Formula, System, Method, Remark, "Transition-state energy relative to that on the clean surface, both referenced to the gas phase [eV]"
Langmuir–Hinshelwood step BH₃* + F* → BH₂* + HF* on the (321) surface of Mo precovered with 10.8 F per nm², surface cell area 1.11 nm², RPBE//rev-vdW-DF2, it binds differently on the clean surface, 2.17
the reaction HCOOH* → CHOH* + O* on Ru(0001) precovered with 1.3 dmpd per nm², "1.59 nm² cell, dmpd: 2,4-dimethylpentadienyl", rev-vdW-DF2, this method missed its lab check on clean surfaces' barriers; the clean surface's cell may differ in width, 0.10